Simulation summary

| compound | symmetry | case | method | remark | energy of substitution [eV] |
|---|---|---|---|---|---|
| L12 Pd3Sn | Pm-3m | Cr substituting for Sn, 1 in 8 | MS1 | doubtful: it includes the strain energy of another functional's geometry | 1.8 |
| rock-salt YN | - | arsenic substituting for nitrogen (As_N), 1/27 substitution | DFT-PBEsol | - | 3.2 |
| beryllium selenide BeSe | P3̄m1, no. 164 | arsenic substituting for selenium (As_Se), 1/18 substitution | rMS-RPBEl | doubtful: it includes the strain energy of another functional's geometry | 2.5 |
| Sr-Pt-Sn compound Sr₃PtSn₃ | P1̄, no. 2 | germanium substituting for tin (Ge_Sn) (next to 1 Pt and 1 Sn), 1/12 substitution | PET-MAD-S 1.6 (machine-learned potential) | - | 0.2 |